Crystal & Case & Theory & A$_{iso}$(¹³C) [MHz] & ¹³C anisotropic hyperfine parameter b (A∥ = a + 2b) [MHz] & Voronoi spin population of the atom [electrons] \\
\hline
4H-SiC & H$_{\mathrm{i}}$-Be$_{\mathrm{Si}}$ complex, 4H polytype, charge 0, spin 1/2, on the quasi-cubic site of Si, about C1 symmetry, nucleus: C with 1 Be at 1.78 Å and 3 Si at 1.85 to 1.87 Å, 3.14 Å from the atom with the most spin & PBEsol on HSE06 geometries & 6.00 & 8.44 & 0.080 \\